Computed values

- an adlayer of MoCp on Mo(110), 1.12 nm² cell: optB88-vdW//rev-vdW-DF2 (remark: not checked against measurements) mean formation energy per adsorbate (0.9 per nm², against Mo(s), CH4(g) and H2(g)) 4.89 eV, mean formation energy per adsorbate (2.7 per nm², against Mo(s), CH4(g) and H2(g)) 4.36 eV, mean formation energy per adsorbate (3.6 per nm², against Mo(s), CH4(g) and H2(g)) 4.46 eV, mean formation energy per adsorbate (4.5 per nm², against Mo(s), CH4(g) and H2(g)) 4.87 eV
- an adlayer of SiH3 on Ru(0001), 1.02 nm² cell: r2SCAN+rVV10//rev-vdW-DF2 (remark: at best metastable in rev-vdW-DF2) mean formation energy per adsorbate (2.0 per nm², against SiH4(g) and H2(g)) -2.98 eV, mean formation energy per adsorbate (2.9 per nm², against SiH4(g) and H2(g)) -2.87 eV, mean formation energy per adsorbate (3.9 per nm², against SiH4(g) and H2(g)) -2.84 eV, mean formation energy per adsorbate (4.9 per nm², against SiH4(g) and H2(g)) -2.75 eV
- atomic O adlayer on Co/Si-terminated CoSi₂(110), 1.21 nm² cell: RPBE//rev-vdW-DF2 (remark: not checked against measurements) mean formation energy per adsorbate (0.8 per nm², against O2(g)) -3.33 eV, mean formation energy per adsorbate (2.5 per nm², against O2(g)) -3.31 eV, mean formation energy per adsorbate (4.9 per nm², against O2(g)) -3.29 eV
- CHC on Co(0001), 0.85 nm² cell: rev-vdW-DF2 (remark: not checked against measurements) mean formation energy per adsorbate (8.2 per nm², against CH4(g) and H2(g)) 3.00 eV